{"compound": "KCrS2", "space_group": "R-3m", "method": "r2SCAN", "c_v at 298 K [kJ/(kg K)]": 0.583}
{"compound": "K2NiF4-type MgK2F4", "method": "r2SCAN", "c_v at 298 K [kJ/(kg K)]": 0.861}